- C3H8ClNO4 (P21/c), at 4 GPa: r2SCAN+D3(BJ) theoretical smallest direct gap 7.168 eV
- TlYSeTe (P-6m2): PET-OMat-S (machine-learned potential) elastic constant C44 18.31 GPa, Poisson's ratio (Hill average) 0.263, longitudinal speed of sound in a polycrystal 3.039 km/s, transverse speed of sound in a polycrystal 1.723 km/s, elastic Debye temperature 179.1 K
- Zn3Rh4P (I4/mmm): PET-MAD-S 1.6 (machine-learned potential) (remark: without LO-TO splitting) highest zone-center phonon 284 cm⁻¹
- Sc3C (R-3c): r2SCAN (remark: doubtful: the average over energy may be far from the value at the Fermi level itself, and can even change the other way) density of states within about 0.2 eV of the Fermi level 1.314 states/eV per atom
- AgFe8 (I4/mmm): PBEsol magnetic moment 2.17 μB per atom
- ordered SnSe0.5Te0.5, 2D sheet, +1.2% biaxial strain in its plane: HSE12 electron affinity 3.38 eV
- C6H14O5 (C2), at 1.5 GPa: r2SCAN+D3(BJ) electron effective mass 3.12 electron masses
- Sn8GaTlZn6Ba4 (I-42m): r2SCAN+SOC (remark: doubtful: it includes the strain energy of another functional's geometry) formation energy -0.44 eV per atom